Calculated properties

According to r²SCAN, substitutional Ge on the Mo site in amorphous Mo2C (unweighted average over sites) (remark: not checked against measurements; a learned potential made the glass; only 1 site gave a value; sites were chosen for an easy hop of the host's atom) has a hopping barrier to a neighbouring vacant Mo site of 1.35 eV and a ΔQ relative to Mo self-diffusion (ΔEm − Eb, vacancy mechanism, Eb > 0 for attraction) of 0.40 eV.
According to HSE, an O_P-S_P pair in indium phosphide (charge +1, spin 1/2, about Cs symmetry, nucleus: In with 4 P at 2.55 to 2.58 Å, 4.39 Å from the atom with the most spin, mean of 2 alike) (remark: this charge is never the stable one) has a local spin population from Voronoi analysis of 0.012 electrons, a s-projected spin magnetization within the atom's PAW sphere of 0.004 electrons, a p-orbital spin population in the atom's PAW sphere of 0.006 electrons and an integrated d spin density inside the atomic PAW sphere of 0.002 electrons.
According to rev-vdW-DF2, an adlayer of CH3C on Al-terminated D023-ZrAl3(110) (1.47 nm² cell) (remark: not checked against measurements; the surface itself rearranges) has an integral formation energy per adsorbate at 8.2 nm⁻², CH4(g)/H2(g) references of 2.34 eV, an integral formation energy per adsorbate at 8.8 nm⁻², CH4(g)/H2(g) references of 2.42 eV, an integral formation energy per adsorbate at 9.5 nm⁻², CH4(g)/H2(g) references of 2.49 eV and an integral formation energy per adsorbate at 10.2 nm⁻², CH4(g)/H2(g) references of 2.57 eV.
At the r2SCAN+rVV10 on rev-vdW-DF2 geometries level, an ordered monolayer of the thiol C11H24OS (R-SH → RS* + H*, R = 11-hydroxyundecyl, H* on a surface anion) on bare ZnO(10-10) in the wurtzite structure (4.47 molecules per square nanometre, with 3 in the computational cell) (remark: not checked against measurements) shows a per-molecule reaction energy ΔEr (from the uncoated surface and gaseous reactant, ΔEr < 0 favorable) of -2.89 eV.
According to r2SCAN ΔSCF on r2SCAN+rVV10 geometries, a surface Ga atom (bonded to 3 N, and to Cl of the adsorbate; 0.1 Å below the adsorbate-free surface's top heavy atom; Ga-N 1.82 to 1.94 Å, Ga-adsorbate Cl 2.31 Å; one of 2 alike) beside intact adsorbed Si2Cl6 on bare GaN(10-10) surface (at a coverage of 1.01/nm²) (remark: its lab check passed, but had no case like this; partly dissociated, with a bond stretched by over 18%; at best metastable, as a reacted form is lower) has a ΔBE(Ga 2p3/2) vs. the substrate peak of 0.26 eV, a ΔBE_initial(Ga 2p3/2) vs. substrate peak of 0.18 eV and a final-state (screening) contribution to the Ga 2p3/2 binding energy shift from the substrate line of 0.08 eV.
According to PBEsol on HSE06 geometries, Co_Hf in ordered Hf0.5Zr0.5O2 (space group Pc) (polar orthorhombic phase, Hf and Zr in alternate (001) planes, charge +1, spin 1, about C1 symmetry, nucleus: Zr with 7 O at 2.08 to 2.29 Å, 3.63 Å from the atom with the most spin) (remark: a lower, rearranged state exists; the ground state is unsure; another electronic state than HSE06's) has a local spin population from Voronoi analysis of 0.003 electrons.
At the PW6B95-D3(BJ)//ωB97X-D3(BJ) level, the gas-phase product complex Sc(N(CH3)2)2(HCOO)·HN(CH3)2 from the protonolysis Sc(N(CH3)2)3 + HCOOH (multiplicity: singlet) (remark: not checked against measurements) shows a H_rel (298 K, separated reactants as zero) of -264.7 kJ/mol.
According to r2SCAN+rVV10//rev-vdW-DF2, adsorbed H2 on the Si-terminated (111) surface of NiSi2 at a preadsorbed Si coverage of 13.0 atoms nm⁻² (slab cell with a surface area of 1.15 nm²) (remark: the same calculation in rev-vdW-DF2 missed its lab check on clean surfaces) has an adsorption energy (negative values indicate binding) of -0.06 eV and a ΔE_ads relative to the clean surface (positive = weaker adsorption) of -0.02 eV.
According to RPBE//rev-vdW-DF2, Al(N(CH3)2)(Me-amd) adsorbed on Al/Ru-terminated RuAl(110) (Me-amd: N,N'-dimethylacetamidinate) (remark: the same calculation in rev-vdW-DF2 missed its lab check) has an E_f (vs. Al(s), CH4(g), NH3(g), H2(g)) of 5.47 eV.
At the TASK on r2SCAN+rVV10 geometries level, the short-circuited W(110)/Pca2_1-ZrO2(001)/W(110) heterostructure (8 cation planes thick, bcc W strained to fit the film, abrupt single-domain model, polarization counted from cubic fluorite, with 1 O removed for each outermost cation at its top interface, polarized away from the top interface) (remark: not checked against measurements) shows a Φn(top interface) − Φn(stoichiometric top interface) of -0.33 eV.
According to r2SCAN with semicore states, an In atom (bonded to 5 O at 2.05 to 2.20 Å) in amorphous In-Ga-Zn oxide (In:Ga:Zn = 2:1:1) (defect-free, quenched sample 8) (remark: such values missed their lab check, which had only other elements; a learned potential made the glass; the sign means little, as η is near 1) has a ¹¹⁵In nuclear quadrupole coupling constant (C_Q) of 323 MHz.
According to r2SCAN+rVV10//rev-vdW-DF2, the reaction HI* → H* + I* on Al-terminated θ-CuAl2(001) precovered with 6.8 I per nm² (slab cell with a surface area of 1.46 nm²) (remark: not checked against measurements; the surface itself rearranges) has a ΔE_rxn (species adsorbed separately) of -0.35 eV.
According to rev-vdW-DF2, the band of the antisymmetric Mo-O stretch of O bonded to Mo and Y (2 modes per cell) at the reacting site after the step O-H* + MoO2Cl2 → O-MoO2Cl* + HCl on hydroxylated bixbyite Y2O3(111) slab carrying 3.1 bridge-bonded OH per nm² (1.9 nm² per periodic cell) (remark: the product may have lower forms) has an average bond length for the stretching mode of 1.743 angstrom.
According to transition-state theory with Eckart tunneling on ωB97M-V//ωB97X-D3(BJ), the gas-phase ligand-exchange reaction CrO2Cl2 + AlH(CH3)2 → CrH(O)2Cl + Al(CH3)2Cl (remark: not checked against measurements; one step's saddle wasn't found in DFT; overstated, as the saddle lies below the reactants) has a log10 rate constant (cm3 molecule-1 s-1, 100 °C, high-P limit) of -12.9, a log10 rate constant (cm3 molecule-1 s-1, 200 °C, high-P limit) of -13.3, a log10 rate constant (cm3 molecule-1 s-1, 300 °C, high-P limit) of -13.5 and a log10 rate constant (cm3 molecule-1 s-1, 400 °C, high-P limit) of -13.7.
At the r2SCAN+rVV10 level, ZrCl4 adsorbed on GaAs(110) carrying a single OH on every top-layer Ga and a single H on every top-layer As (molecularly adsorbed at 0.74 per nm²) (remark: the surface is metastable, as it has a lower form; at best metastable, as a reacted form is lower in r2SCAN+rVV10) shows a Q_Bader(adsorbate), net of -0.10 e and a change in vacuum level on adsorption of 1.27 eV.
According to PBEsol on r2SCAN geometries, Y migration by the vacancy mechanism in Cu (space group Fm-3m) (on Cu's site, paired with a vacancy of Cu) (remark: not checked against measurements) has an Em (3D) of 0.88 eV and a solute–vacancy binding enthalpy at 0 K (positive when the pair is bound) of 0.73 eV.
At the HSE06 on r2SCAN geometries level, an In atom (bonded to 4 O; to 5 O without the defect; 3.77 Å from the defect) at an O vacancy with one H 3.2 Å away (charge -1; as H on metal; the missing O was bonded to 2 In, 1 Ga and 1 Zn; the metals nearest to the vacant site are Ga at 1.5 Å, In at 1.9 Å, In at 2.1 Å, Ga at 3.7 Å and In at 3.8 Å) in amorphous oxide with a metal composition of In:Ga:Zn = 4:1:1 (remark: such values missed their lab check, which had only other elements; a learned potential made the glass; it may ionize in a larger cell; metals trap two of the electrons, and in HSE06 such forms are almost never as stable as charge +1; includes a lasting rearrangement of the glass) shows a ¹¹⁵In nuclear quadrupole coupling constant (C_Q) of -453 MHz.
At the r²SCAN level, vacancy-assisted calcium migration in dititanium nitride (space group P42/mnm) (replacing titanium, with a titanium-site vacancy as its partner) (remark: not checked against measurements; activation energies built on it missed their lab check) shows a diffusion barrier along [001] of 2.42 eV, an Em (3D), upper bound of 2.61 eV and an E_saddle,max (solute hops) − E_min (solute–vacancy pair) of 0.68 eV.
According to HSE, Zn on Ga's site next to interstitial Ga in beta-Ga2O3 (space group C2/m) (in its lowest form at each charge) (remark: not checked against measurements) has a lowest principal value of the elastic dipole tensor for q = +2, EF = E_VBM (positive = expansive) of 10.4 eV, a second-largest principal value of the elastic dipole tensor Pij at q = +2 with the Fermi level at the valence band edge (positive sign for expansion) of 17.3 eV and a largest eigenvalue of the defect force-dipole tensor at charge +2, with the Fermi level at the valence band edge (positive when the defect expands the lattice) of 22.7 eV.
According to r2SCAN+rVV10, the band of the skeletal bend at Ru bonded to six C and three Mo (one mode per cell) at the reacting site after the step Ru(dmbd)(CO)3 → Ru(dmbd)(CO)2* + CO* (dmbd = 2,3-dimethylbutadiene) on Mo(110) with no preadsorbed species (1.1 nm² per periodic cell) (remark: such values missed their lab check in r2SCAN+rVV10; the product may have lower forms) has a vibrational frequency in the harmonic approximation of 454 cm^-1 and a harmonic vibrational frequency upon H-to-D isotopic substitution of 451 cm^-1.
According to r²SCAN, a Ga atom (with a share of the trapped electrons; neighbours O at 1.85, 1.87 and 1.96 Å; nearest metal Ga at 2.42 Å; 1.59 Å from the defect) at an O vacancy holding one H (charge -1; as H on metal; the missing O was bonded to 3 Ga; nearest metals Ga at 1.6 Å, Ga at 1.7 Å, Ga at 2.1 Å, Ga at 3.4 Å and Ga at 3.5 Å) in amorphous oxide with a metal composition of In:Ga:Zn = 1:4:1 (remark: such values missed their lab check; a learned potential made the glass; metals trap two of the electrons, and in HSE06 such forms are almost never as stable as charge +1; the sign means little, as η is near 1) has a ⁷¹Ga NMR quadrupolar coupling parameter C_Q of 13.0 MHz and a ηQ of 0.78.
According to DD-RSH-CAM, Ag_Ta in anosovite-type tantalum(V) nitride (8f site, 6-fold N coordination, ⟨d⟩ = 2.09 Å) (remark: a further charge may be stable) has a minimum stable charge state of -4 e.
At the binary-encounter-Bethe (BEB) theory on Hartree-Fock orbitals with an ωB97M-V threshold level, gaseous Zn(dmae)2 (name: bis(2-dimethylaminoethoxo)zinc) (remark: this method missed its lab check) shows a σ_max (total electron-impact ionization) of 29.7 Å².
According to HSE, a near-interface oxygen vacancy in the HfO2/Ga-terminated GaAs(001) stack (1.1 Å into the amorphous HfO2 from interface 2, the lower cation-terminated (001) face of GaAs against HfO2, at a site bonded to 1 Ga + 2 Hf) (remark: one site in one model; the defect moves or rebonds away from this site) has a M_tot (spin) for charge state +2 of 0.00 μB and a min. Ga-Hf distance across vacancy (charge state +2) of 3.33 angstrom.